Calculated properties

## gas-phase DI channel e⁻ + POCl2 → 2e⁻ + POCl⁺ + Cl
B2GP-PLYP-D3(BJ)//ωB97X-D3(BJ) results
remark: not checked against measurements
thermodynamic energy threshold E_thr at 0 K: 12.56 eV

## HfSiO4 (space group I41/amd), Sn on Hf's site, charge -2, atom: O with 1 Si at 1.60 Å, 1 Hf at 2.10 Å and 1 Sn at 2.31 Å, 2.3 Å from the defect
r²SCAN results
ground-state partial charge on oxygen from Bader analysis: -1.49 e
change in O Bader charge relative to the perfect crystal: -0.01 e

## polar o-Hf0.5Zr0.5O2 co-doped on the cation sublattice with Ga (3.12%) and Ta (3.12%), no applied stress, one quasirandom Hf15Zr15GaTaO64 supercell, single-domain homogeneous reversal, Pbcm-mediated, O crossing from one side of the cation planes to the other
r2SCAN+rVV10 results
remark: not checked against measurements
ferroelectric switching energy barrier: 144.5 meV per formula unit
end-point energy difference of the switching path (final minus initial) at fixed dopant arrangement: -0.4 meV per formula unit
spontaneous polarization P_s (half the switched charge along c): 69.9 μC cm⁻²

## aqueous half-reaction [Sn(C2O4)(OH)4]²⁻ + 2 H⁺ + 2 e⁻ ⇌ [Sn(C2O4)(OH)2]²⁻ + 2 H2O, ligand, in any protonation state: oxalate
ωB97M-V/C-PCM//B3LYP-D4 with no outer waters results
remark: the same calculation in ωB97M-V/SMD missed its lab check
E° vs SHE: -0.03 V